Simulation summary

crystal & functional & remark & result \\
\hline
gas-phase reaction NiI2 + H2 → NiHI + HI & r2SCAN-D4//PBE0-D3(BJ) & not checked against measurements & 298 K reaction enthalpy 170.7 kJ/mol \\
the gas-phase reaction Ca(OEt)2 → Ca(OH)(OEt) + C2H4 & ωB97M-V//PBE0-D3(BJ) & not checked against measurements & 298 K reaction enthalpy 54.5 kJ/mol; reaction Gibbs energy, Δ$_r$G, at T = 298 K and p = 1 bar 12 kJ/mol; reaction Gibbs energy, Δ$_r$G, at T = 500 K and p = 1 bar -20 kJ/mol; reaction Gibbs energy, Δ$_r$G, at T = 700 K and p = 1 bar -51 kJ/mol \\